MS-PBEl run on TaIr in Pmma, orthorhombic, As-for-Ir substitution (site 1 of 2), sublattice concentration 1/12 finished: DOS near EF (about ±0.4 eV) = 0.710 states/eV per atom
r²SCAN run on MgSc2Au4Al in R-3m, rhombohedral, Sn-for-Mg substitution, sublattice concentration 1/4 finished: DOS near EF (about ±0.4 eV) = 0.414 states/eV per atom
GGA-PBEsol run on Ca5SbP2 in Fmmm, orthorhombic finished: DOS near EF (about ±0.4 eV) = 0.290 states/eV per atom
r²SCAN run on Ti4MoC5 in R-3m, rhombohedral, Hf-for-Ti substitution (site 1 of 2), sublattice concentration 1/16 finished: DOS near EF (about ±0.4 eV) = 0.247 states/eV per atom